Calculated properties

We ran r²SCAN+rVV10 on the reaction Ru(tmm)(CO)3 → Ru(tmm)(CO)2* + CO (Ru(tmm)(CO)3 = tricarbonyl(trimethylenemethane)ruthenium) on dried non-crystalline SiO2 featuring exposed, strained Si sites and free OH groups at an areal density of 1.4 nm⁻² (simulation cell cross-section 1.45 nm²) (remark: one patch of a glass that a learned potential made; the slab has a lower form) and found that its final-state (FS) bond length of the new Ru–O bond is 2.28 Å.

When polar Pca2₁ Hf0.5Zr0.5O2 containing Er on 6.25% of cation sites together with compensating O-site vacancies on 1.56% of O sites (zero external stress, random alloy modelled by one Hf15Zr15Er2O63 SQS) is calculated with DFT-LDA, the average low-frequency dielectric constant at constant strain is 22.7, the static dielectric constant along the long a axis at fixed strain is 19.9, the ε22^S (static) is 24.3 and the εcc(0) at fixed strain, c being the polar axis is 24.0.

We ran scalar-relativistic ωB97M-V on a pair of neutral Ta and Au atoms in vacuum (lowest-energy electronic solution found, vs. two non-interacting atoms) (remark: not checked against measurements; lacks spin-orbit coupling, which matters here) and found that its V(r = 1.1 Å) is 188.9 eV, its V(r = 1.2 Å) is 118.4 eV, its V(r = 1.3 Å) is 74.69 eV, its V(r = 1.4 Å) is 47.19 eV, its V(r = 1.5 Å) is 29.73 eV and its V(r = 1.6 Å) is 18.36 eV.

We ran optB88-vdW//r²SCAN+rVV10 on the reaction O-H* + acetone → O-(acetone·H)* on amorphous Al2O3 with 7.2×10¹⁴ OH/cm² (simulation cell cross-section 1.11 nm²) (remark: not checked against measurements; includes a surface proton's move; one patch of a glass that a learned potential made; the slab has a lower form) and found that its reaction energy from the separated reactants to the adsorbed products is 0.03 eV.

When O_i in a-InGaZnO4 (quench rate 3 K/ps) (at a site where it rests at charge 0 as a peroxide ion, with O bonded to Ga at 2.04 Å, Zn at 2.13 Å, In at 2.27 Å, and O bonded to In at 2.16 Å, In at 2.20 Å) is calculated with r2SCAN meta-GGA (remark: a learned potential made the glass; not checked against measurements, and a related check on crystals missed; a single hole may be bound too weakly; one site in one model; includes a lasting rearrangement of the glass), the correlation energy U is -0.44 eV.

When CaIrIn4 [Pmma] (axes b < c < a) is calculated with r2SCAN meta-GGA, the cell length a is 8.705 Å, the unit-cell parameter b is 4.269 Å and the unit-cell parameter c is 7.488 Å.

When the reaction AsH3(g) → AsH2* + H* (dissociative adsorption; AsH2 goes to the Ga atom and H to the P atom) at two bonded surface atoms (bare Ga and bare P) on bare GaP (110) surface (slab area 1.25 nm² per cell) is calculated with transition-state theory on rev-vdW-DF2//r²SCAN+rVV10 (remark: r2SCAN+rVV10 missed its lab check on barriers), the base-10 logarithm of the forward reaction rate (s⁻¹ per vacant site) for the gaseous reactant at 1 Torr and 400 °C is -0.7, the base-10 logarithm of the forward reaction rate (s⁻¹ per vacant site) for the gaseous reactant at 1 Torr and 550 °C is 0.0, the base-10 logarithm of the forward reaction rate (s⁻¹ per vacant site) for the gaseous reactant at 1 Torr and 700 °C is 0.5, the base-10 logarithm of the forward reaction rate constant (s⁻¹) from the adsorbed complex at 400 °C is 5.6, the base-10 logarithm of the forward reaction rate constant (s⁻¹) from the adsorbed complex at 550 °C is 6.9 and the base-10 logarithm of the forward reaction rate constant (s⁻¹) from the adsorbed complex at 700 °C is 7.9.

We ran DFT-LDA on Gd-substituted wurtzite Al0.75Sc0.25N (4.17% cation-site substitution) (zero pressure, one Al34Sc12Gd2N48 SQS, single-domain state) (remark: not checked against measurements) and found that its piezoelectric tensor component e33 is 2.44 C m⁻², its piezoelectric tensor component e31 is -0.77 C m⁻², its piezoelectric tensor component e15 is -0.33 C m⁻² and its e31,f is -2.22 C m⁻².

We ran ωB97M-V//ωB97X-D3(BJ) on In(NH2)2⁺ formation from gaseous InCl(NH2)2⁺ by neutral loss of Cl (remark: not checked against measurements) and found that its dissociation energy D_0 is 1.80 eV.

When Be and Sn co-doped wurtzite GaN (25% and 25% of cation sites, respectively) (zero external stress, random alloy modelled by one Ga24Be12Sn12N48 SQS) is calculated with r2SCAN meta-GGA (remark: not checked against measurements), the cell length a is 3.184 Å and the c lattice parameter is 5.145 Å.

We ran optB88-vdW//r²SCAN+rVV10 on the reaction [C4H7O]* + Ru(EtCp)2 → EtCp* + [C4H7O]Ru(EtCp)* (Ru(EtCp)2 = bis(ethylcyclopentadienyl)ruthenium) at a full inhibitor layer of butanal (bound by butanal → C4H7O* + ½ H2; 5.9 per nm²), less one molecule per cell, on clean Mo(110) surface (simulation cell cross-section 1.54 nm²) (remark: not checked against measurements; from a constrained structure, not a true saddle) and found that its apparent barrier (transition state vs. separated reactants) is 5.39 eV and its ΔE‡ (from the adsorbed state) is 6.29 eV.

When one Kr atom in a-SiCN:H with 21 at.% H (modeled as Si46N32C26H28) (bottleneck in one cell, ring of 11 Si + 5 C + 6 N, center 1.73 Å from the closest atom of the pristine glass, closest contact d(Kr–H) = 2.34 Å) is calculated with rev-vdW-DF2 on r²SCAN+rVV10 geometries (remark: not checked against measurements; the glass is a bond-switching model), the ETS − E_gas for permeation (TS: highest point of the easiest path through the glass, gas: free-gas reference state) is 1.19 eV.

We ran r2SCAN meta-GGA on V_Al-V_Li divacancy in cubic Al3Li [Pm-3m, no. 221] (remark: this method missed its lab check on diffusion in compounds; its lowest form is 2 × Li vacancy plus Li on Al's site) and found that its effective energy of formation of the defect at 300 °C, stoichiometric crystal is 1.55 eV.

We ran binary-encounter-Bethe (BEB) theory on Hartree-Fock orbitals with an ωB97M-V threshold on gaseous tBuSH (name: tert-butanethiol) (remark: not checked against measurements) and found that its total electron-impact ionization cross section at 10 eV is 0.207 Å², its total electron-impact ionization cross section at 12 eV is 0.669 Å², its total electron-impact ionization cross section at 15 eV is 1.92 Å², its total electron-impact ionization cross section at 20 eV is 5.16 Å², its total electron-impact ionization cross section at 30 eV is 9.91 Å² and its total electron-impact ionization cross section at 50 eV is 13.8 Å².

When BF3 adsorbed on Si(100)-(2×1), with one H on each dimer atom (coverage 0.85 per nm², intact) is calculated with ωB97M-V//r²SCAN+rVV10 (remark: not checked against measurements), the ΔE_ads (negative means binding) is -0.23 eV.

We ran r²SCAN+rVV10 on a substrate-free ZrO2 film with a thickness of 12 cation layers, cut parallel to the (101) plane of the polar Pca21 crystal (polarization along c, per 37 Å² cell: 3 H2O on each side, 1 H⁺ removed from the positive side and added to the negative side) (remark: not checked against measurements) and found that its E_surf (mean of both faces, relative to the crystal and free H2O at 0 K) is -0.10 J m-2, its relative energy ΔE taking the bulk m-phase (P21/c) and isolated H2O at 0 K as zero is 14.7 meV per cation and its energy of the parent bulk crystal relative to the bulk monoclinic (P21/c) phase is 34.8 meV per cation.